DFT results

Q: What does r2SCAN+D3(BJ)+SOC give for the (110) surface of Ca2In2Bi3 (C2/m) (8.7 Å film)?
A: The density of states within about 0.2 eV of the Fermi level is 0.527 states/eV per atom.

Q: What does rev-vdW-DF2 give for Al₅CuPtSr (Imm2, orthorhombic)?
A: The density of states within about 0.2 eV of the Fermi level is 0.272 states/eV per atom.